At the HSE06 level, a two-dimensional structure of W2Se3Te (biaxial in-plane strain ε = -1%) (remark: doubtful) shows an ionization potential (IP) of 5.5 eV. According to GGA-PBEsol, a sheet of WMoTe4 (+2.4% biaxial strain in its plane) has an ionization potential (IP) of 4.9 eV. According to GGA-PBE, a sheet of PtPdSe2S2 (+0.8% biaxial strain in its plane) (remark: doubtful: the cell may not be fully relaxed) has an ionization potential (IP) of 5.5 eV. At the r²SCAN level, a two-dimensional structure of InS (biaxial in-plane strain ε = +1%) shows an ionization potential (IP) of 6.0 eV. According to GGA-PBE, a sheet of Zr2As2ClBr (remark: doubtful) has an ionization potential (IP) of 5.0 eV. At the GGA-PBEsol level, a two-dimensional structure of GeBi2Te4 (biaxial in-plane strain ε = +1%) (remark: doubtful) shows an ionization potential (IP) of 4.7 eV. According to r²SCAN, a two-dimensional structure of SnS (biaxial in-plane strain ε = +3%) (remark: doubtful: it relaxed to a cell whose proportions differ from the given one's by over 8%) has an ionization potential (IP) of 5.2 eV. According to LDA, a two-dimensional structure of La2GeBr2 (biaxial in-plane strain ε = +0.8%) has an ionization potential (IP) of 4.8 eV.